{"compound": "ordered Hf0.5Zr0.5O2", "space_group": "Pc, monoclinic", "system": "(Mg_{Hf}–Sr_{Hf}) defect complex, 0 charge state, polar o-phase, Hf and Zr ordered on alternate (001) planes", "method": "r2SCAN meta-GGA", "Bader charge of one O atom 4.3 Å from the defect center [e]": -1.33}
{"compound": "a-Al2O3 between two W(110) contacts (6.2 extra O/nm²)", "system": "O atom (bonded to 3 Al at 1.75 to 1.80 Å; 2.4 Å from the defect's centre; 3.4 Å into the amorphous Al2O3 from the electrode's outer plane) at F on O's site (1.8 Å into the amorphous Al2O3 from the electrode's outer plane) in a stack", "method": "r2SCAN meta-GGA", "remark": "one small model of the interface; the stack has a lower, rebuilt form; includes a wider rearrangement of the stack; atoms move off their sites", "O Bader charge (ground state) [e]": -1.72, "core-hole-induced increase in on-site electron occupation for bands within about 1 eV of E_F": 0.00}
{"compound": "TiN (titanium(III) nitride)", "space_group": "Fm-3m, cubic", "system": "cleavage along a (100) plane doped with O at N sites, areal density of O 2.79 per nm² (1 every 4 planar primitive cells), neutral cell, future cleavage plane between layers 2.12 Å apart with Ti and N outermost on each face, O sheet in the bulk before fracture", "method": "r2SCAN meta-GGA", "QTAIM atomic charge q(O) [e]": -1.45, "shortest oxygen-titanium distance [Å]": 2.21, "sheet-normal dilatation [Å]": 0.04}
{"compound": "(0001) surface of β-Si3N4 with OH and NH coverages of 6.0 and 6.0 nm⁻²", "system": "surface O atom (bonded to H and Si, and to In of the adsorbate; donating an H bond to N; level with the adsorbate-free surface's top heavy atom) beside intact adsorbed InMe3, surface concentration Γ = 0.67 nm⁻²", "method": "r²SCAN on r²SCAN+rVV10 geometries", "remark": "the surface is metastable, as it has a lower form", "O Bader charge (ground state) [e]": -1.50, "final-state partial charge on O from Bader analysis, including the charge of the core hole [e]": -0.91}
{"compound": "hafnon (hafnium(IV) silicate)", "system": "(La_{Hf}–H_{i}) defect complex, charge state 0", "method": "r2SCAN meta-GGA", "Bader charge of one O atom 3.8 Å from the defect center [e]": -1.50}
{"compound": "α-quartz SiO2(10-10) surface with vicinal silanols at 7.6 per square nanometre", "system": "surface O atom (bonded to H and Si, and to Hf of the adsorbate; donating an H bond to O; level with the adsorbate-free surface's top heavy atom) beside intact adsorbed HfCl4, surface concentration Γ = 0.76 nm⁻²", "method": "r²SCAN on r²SCAN+rVV10 geometries", "O Bader charge (ground state) [e]": -1.53, "final-state partial charge on O from Bader analysis, including the charge of the core hole [e]": -0.91}
{"compound": "clean (111) surface of platinum", "system": "O atom (in OH; bonded to H, and to Pt of the surface; accepting an H bond from O) of reacted H2O2 (split into 2 × OH (on Pt)), surface concentration Γ = 0.94 nm⁻²", "method": "r²SCAN on r²SCAN+rVV10 geometries", "remark": "other products may be lower", "O Bader charge (ground state) [e]": -1.05, "final-state partial charge on O from Bader analysis, including the charge of the core hole [e]": -0.96, "adsorbate's uptake of Bader electrons in response to core ionisation (overstates the charge transfer)": 0.56}
{"compound": "pristine (001) facet of m-HfO2", "system": "O atom (bonded to O, and to 2 Hf of the surface) of intact adsorbed O3, surface concentration Γ = 0.95 nm⁻²", "method": "r²SCAN on r²SCAN+rVV10 geometries", "remark": "the surface is metastable, as it has a lower form; at best metastable, as a reacted form is lower; a bond of the surface opens; less sure, as electrons probably drifted into a level that the hole pulls down", "final-state partial charge on O from Bader analysis, including the charge of the core hole [e]": -0.49, "adsorbate's uptake of Bader electrons in response to core ionisation (overstates the charge transfer)": 0.45}
{"compound": "alpha-aluminum(III) oxide", "system": "(Ge_{Al}–La_{Al}) defect complex, charge state -1", "method": "r2SCAN meta-GGA", "Bader charge of one O atom 1.4 Å from the defect center [e]": -1.51, "Bader charge of one O atom 1.9 Å from the defect center [e]": -1.62, "Bader charge of one O atom 2.1 Å from the defect center [e]": -1.63, "Bader charge of one Al atom 2.4 Å from the defect center [e]": 2.52, "Bader charge of one O atom 2.5 Å from the defect center [e]": -1.67, "⟨q_Bader⟩ over 2 O atoms at 2.8 Å from the defect centre [e]": -1.60}
{"compound": "Mo(110), with half a layer of O in threefold hollows (2×1)", "system": "surface O atom (bonded to 3 Mo, and to Ti of the adsorbate; 0.1 Å above the adsorbate-free surface's top heavy atom; one of 2 alike) beside reacted Ti(OiPr)4 (split into C9H21O3Ti (on Mo and O) and C3H7O (on Mo)), coverage 0.55 per nm²", "method": "r²SCAN on r²SCAN+rVV10 geometries", "remark": "other products may be lower", "O Bader charge (ground state) [e]": -1.18, "final-state partial charge on O from Bader analysis, including the charge of the core hole [e]": -0.80, "max–min spread in initial-state O 1s chemical shifts among like atoms [eV]": 0.14}
{"compound": "A-type lanthanum sesquioxide", "system": "(Y_{La}–Zr_{La}) defect complex, charge state -1", "method": "r2SCAN meta-GGA", "Bader charge of one O atom 0.9 Å from the defect center [e]": -1.41, "Bader charge of one O atom 2.0 Å from the defect center [e]": -1.38, "⟨q_Bader⟩ over 2 O atoms at 2.9 Å from the defect centre [e]": -1.40, "⟨q_Bader⟩ over 2 O atoms at 3.0 Å from the defect centre [e]": -1.38, "⟨q_Bader⟩ over 2 La atoms at 3.1 Å from the defect centre [e]": 1.96, "⟨q_Bader⟩ over 2 O atoms at 3.3 Å from the defect centre [e]": -1.45}
{"compound": "(2×1)-reconstructed Ge(100) surface with one Ge–OH and one Ge–H per dimer, all Ge–OH on the same side of the row", "system": "surface O atom (bonded to H, and to Hf of the adsorbate; 0.2 Å below the adsorbate-free surface's top heavy atom) beside reacted Hf(NMe2)4 (turned into C8H26HfN4O (with H2O from the slab, on Ge and O)), surface concentration Γ = 0.78 nm⁻²", "method": "r²SCAN on r²SCAN+rVV10 geometries", "remark": "other products may be lower", "O Bader charge (ground state) [e]": -1.27, "final-state partial charge on O from Bader analysis, including the charge of the core hole [e]": -0.81}
{"compound": "hydroxylated anatase TiO2(001) surface (4.7 terminal OH/nm²)", "system": "surface O atom (bonded to H and Ti, and to Ti of the adsorbate; donating an H bond to O; 0.3 Å below the adsorbate-free surface's top heavy atom) beside the adsorbed product of the step O-TiF3* + H2O → O-TiF2(OH)* + HF (earlier: TiF4 binds at O-H and loses F as HF), surface concentration Γ = 0.78 nm⁻²", "method": "r²SCAN on r²SCAN+rVV10 geometries", "remark": "the real surface's full reconstruction is left out; the product may have lower forms", "O Bader charge (ground state) [e]": -1.28, "final-state partial charge on O from Bader analysis, including the charge of the core hole [e]": -0.82}
{"compound": "TiC (titanium(IV) carbide)", "space_group": "Fm-3m, cubic", "system": "O diffusing interstitially, kick-out configuration with O in place of C at the energy minimum, taken at the highest saddle for 3D migration, with 4 C and 4 Ti around O", "method": "r2SCAN meta-GGA", "QTAIM atomic charge q(O) [e]": -1.08, "V_Bader(O) [Å3]": 7.3}
{"compound": "monoclinic ZrO2", "space_group": "P21/c", "system": "Hf on Zr's site next to Nb on Zr's site, charge +1, atom: O with 1 Hf at 2.15 Å, 2 Zr at 2.18 to 2.27 Å and 1 Nb at 2.28 Å, 2.2 Å from the defect", "method": "r2SCAN meta-GGA", "net Bader charge on O in the ground state [e]": -1.34, "change in O Bader charge relative to the perfect crystal [e]": 0.02}
{"compound": "bixbyite yttrium sesquioxide", "system": "(Hf_{Y}–Si_{Y}) defect complex, defect charge 0, Y site with CN = 6, host d(Y–O) = 2.25–2.33 Å", "method": "r2SCAN meta-GGA", "Bader charge of one O atom 4.7 Å from the defect center [e]": -1.46, "Bader charge of one Y atom 4.8 Å from the defect center [e]": 2.17, "Bader charge of one O atom 4.9 Å from the defect center [e]": -1.45}
{"compound": "β-Ga2O3", "space_group": "C2/m", "system": "Li on Ga's site next to S on O's site, charge 0, on the Ga site with 4 O at 1.84 to 1.87 Å and the O site with 3 Ga at 1.84 to 1.94 Å, atom: O with 1 S at 1.73 Å, 1 Li at 1.88 Å and 1 Ga at 1.91 Å, 1.3 Å from the defect", "method": "r2SCAN meta-GGA", "net Bader charge on O in the ground state [e]": -1.16, "change in O Bader charge relative to the perfect crystal [e]": 0.14}
{"compound": "rhombohedral lanthanum aluminium oxide", "space_group": "R-3c, rhombohedral", "system": "(Si_{Al}–V_{Al}) defect complex, charge -2, atom: O with 1 Al at 1.81 Å and 4 La at 2.40 to 2.71 Å, 2.0 Å from the defect", "method": "r2SCAN meta-GGA", "net Bader charge on O in the ground state [e]": -1.45, "change in O Bader charge relative to the perfect crystal [e]": 0.10}
{"compound": "amorphous Al2O3 layer between (001)-oriented TaN electrodes", "system": "O atom (bonded to 2 Al at 1.70 to 1.74 Å with an angle of 126°; 4.0 Å into the amorphous Al2O3 from the electrode's outer plane) in a stack", "method": "r2SCAN meta-GGA", "remark": "one small model of the interface; the stack has a lower, rebuilt form", "O Bader charge (ground state) [e]": -1.70, "core-hole-induced increase in on-site electron occupation for bands within about 1 eV of E_F": 0.01}
{"compound": "rock salt magnesium monoxide", "system": "Sc_{Mg} defect, charge +1, atom: O with 1 Sc at 2.10 Å and 5 Mg at 2.12 to 2.14 Å, 2.1 Å from the defect", "method": "r2SCAN meta-GGA", "net Bader charge on O in the ground state [e]": -1.60, "change in O Bader charge relative to the perfect crystal [e]": 0.07}
{"compound": "amorphous InGaZnO4 surface at a coverage of 6.9 OH per nm²", "system": "surface O atom (bonded to Ga and In, and to Zn of the adsorbate; 0.4 Å below the adsorbate-free surface's top heavy atom; one of 2 alike) beside the adsorbed product of the step O-H* + O-ZnEt* → (O)2Zn* + C2H6 (earlier: ZnEt2 binds at O-H and loses Et as C2H6), surface concentration Γ = 0.86 nm⁻²", "method": "r²SCAN on r²SCAN+rVV10 geometries", "remark": "one small patch, and a learned potential made the glass; the surface is metastable, as it has a lower form; the product may have lower forms", "O Bader charge (ground state) [e]": -1.21, "final-state partial charge on O from Bader analysis, including the charge of the core hole [e]": -0.75, "max–min spread in initial-state O 1s chemical shifts among like atoms [eV]": 0.33}
{"compound": "amorphous Ta2O5 with 4.7 OH per nm²", "system": "O atom (bonded to H and C, and to Ta of the surface) of intact adsorbed MeOH, coverage 0.79 per nm²", "method": "r²SCAN on r²SCAN+rVV10 geometries", "remark": "one small patch, and a learned potential made the glass; the surface is metastable, as it has a lower form", "O Bader charge (ground state) [e]": -1.18, "final-state partial charge on O from Bader analysis, including the charge of the core hole [e]": -0.72, "adsorbate's uptake of Bader electrons in response to core ionisation (overstates the charge transfer)": 0.15}
{"compound": "quartz-type germanium(IV) oxide", "system": "Hf_{Ge} defect, charge 0, atom: O with 1 Ge at 1.73 Å and 1 Hf at 1.94 Å, 1.9 Å from the defect", "method": "r2SCAN meta-GGA", "net Bader charge on O in the ground state [e]": -1.25, "change in O Bader charge relative to the perfect crystal [e]": 0.01}
{"compound": "zincite (zinc monoxide)", "system": "(Ag_{Zn}–Ga_{Zn}) defect complex, charge 0, atom: O with 1 Ga at 1.82 Å, 2 Zn at 1.96 to 1.97 Å and 1 Ag at 2.37 Å, 1.8 Å from the defect", "method": "r2SCAN meta-GGA", "net Bader charge on O in the ground state [e]": -1.27, "change in O Bader charge relative to the perfect crystal [e]": 0.00}